Calculated properties

Within DFT (r2SCAN), InCo4Y7Ge12 (space group P4/m) is found to have an Y 4d partial density of states at the Fermi level per eV per Y atom of 0.45, a Co 3d partial density of states at the Fermi level per eV per Co atom of 0.89, an In 5s partial density of states at the Fermi level per eV per In atom of 0.016, an In 5p partial density of states at the Fermi level per eV per In atom of 0.12, a Ge 4s partial density of states at the Fermi level per eV per Ge atom of 0.032 and a Ge 4p partial density of states at the Fermi level per eV per Ge atom of 0.21.

Mn3Am2Sb4S12 (space group C2/m) was studied in DFT (r2SCAN), where its Mn 3d partial density of states at the Fermi level per eV per Mn atom equals 0.19, its Am 6d partial density of states at the Fermi level per eV per Am atom equals 0.081, its Am 5f partial density of states at the Fermi level per eV per Am atom equals 2.84, its Sb 5s partial density of states at the Fermi level per eV per Sb atom equals 0.034, its Sb 5p partial density of states at the Fermi level per eV per Sb atom equals 0.038 and its S 3p partial density of states at the Fermi level per eV per S atom equals 0.19.

VRuPd (space group Cmc21) was studied in DFT (r2SCAN), where its V 3d partial density of states at the Fermi level per eV per V atom equals 0.81, its Ru 4d partial density of states at the Fermi level per eV per Ru atom equals 0.52 and its Pd 4d partial density of states at the Fermi level per eV per Pd atom equals 0.38.

Within DFT (r2SCAN), In6Ni3Ce (space group Pmmn) is found to have a Ce 5d partial density of states at the Fermi level per eV per Ce atom of 0.62, a Ce 4f partial density of states at the Fermi level per eV per Ce atom of 0.53, a Ni 3d partial density of states at the Fermi level per eV per Ni atom of 0.46, an In 5s partial density of states at the Fermi level per eV per In atom of 0.050 and an In 5p partial density of states at the Fermi level per eV per In atom of 0.24.